Simulation summary

| Compound | Space group | Functional | Result |
|---|---|---|---|
| Cs6Rb2HfSnO8 | P1, #1 | DFT-r2SCAN | K_0 22 GPa |
| Zn2VO4 | Imma, #74 | r2SCAN+U | maximum local magnetic moment 0.80 μB; magnetization 0.00 T; ferromagnetic stabilization energy relative to the lowest competing magnetic order -7 meV per magnetic atom |